Computed values

Task: estimate the DFT-HSE06 result for substitutional Cd in diamond (C).
Answer: shortest Cd–C bond length, q = +1 1.91 angstrom, cadmium displacement from the lattice site in the +1 charge state 0.00 angstrom, shortest Cd–C bond length, q = 0 1.89 angstrom, cadmium displacement from the lattice site in the 0 charge state 0.04 angstrom, shortest Cd–C bond length, q = -1 1.89 angstrom and cadmium displacement from the lattice site in the -1 charge state 0.03 angstrom